compound  symmetry  system  theory  result
Li2HfO3  Cmmm  -  r2SCAN  ε∞ (r2SCAN) 3.54
Fe3Ir5  Cmmm  -  r2SCAN  volume per atom 14 Å3/atom
Y5GeS4  I4/m  (001) facet  r2SCAN  workfunction 2.6 eV
MgV4Ru5  P4/mmm  -  r2SCAN  calculated bandgap 0.0 eV
CsCl-type ZrZn  -  -  r2SCAN  modulus of rigidity 53 GPa; Young's modulus E 138 GPa
Ru3Sn7  Im-3m  -  r2SCAN  modulus of rigidity 36 GPa; Young's modulus E 98 GPa
Fe3Pd8  C2/m  -  r2SCAN  density ρ 10.73 g/cm³; energy above the lowest-energy combination of other phases 7 meV atom⁻¹; cohesive energy per atom 4.41 eV/atom; electronic density of states at the Fermi level N(EF) 0.49 per eV per atom
CuAlGeS4  I-4  -  r2SCAN+rVV10  incompressibility 56 GPa
Ag2InGaSe4  I-42m  -  r2SCAN  density ρ 5.64 g/cm³; energy above the lowest-energy combination of other phases 21 meV atom⁻¹; cohesive energy per atom 3.15 eV/atom
Mg5Au4Bi  P4/mmm  -  r2SCAN  modulus of rigidity 13 GPa; Young's modulus E 38 GPa
CaZrAs2  R-3m  -  r2SCAN with the coupling to phonons  Sommerfeld constant γ from r2SCAN 1.31 mJ/(mol K²)
SiSe  Pnma  -  Boltzmann equation in r2SCAN+D4  fractional contribution of intermode tunnelling to κph at T = 300 K from the phonon Boltzmann equation in r2SCAN 3.00 %; r2SCAN BTE lattice thermal conductivity at 300 K, averaged over x, y and z 3.59 W/mK; average relative linewidth ⟨Γ/ω⟩ at 300 K from the r2SCAN phonon Boltzmann equation 1.80 %; smallest eigenvalue of the κL tensor at 300 K (r2SCAN-BTE) 0.98 W/mK; highest-to-lowest directional ratio of lattice thermal conductivity κl at 300 K obtained by solving the BTE with r2SCAN force constants 7.56
Rb3Au3As2  R-3m  -  r2SCAN+rVV10  incompressibility 26 GPa
Fe6BP  P21/m  -  r2SCAN  maximum local magnetic moment 2.72 μ_B; saturation magnetisation μ_0M_s 1.92 T; spin polarization ratio at the Fermi energy (absolute value) 39 %; magnetic energy difference ΔE = E_other − EFM (lowest-energy other order) 48 meV per magnetic atom
Na2Zn2O3  P21/c  -  HSE06  calculated direct gap Eg^dir 2.70 eV; density ρ 4.15 g/cm³; energy above the lowest-energy combination of other phases 5 meV atom⁻¹
Sc4SbTe4  C2/m  (101) facet  r2SCAN+rVV10  specific surface energy 0.6 J m⁻²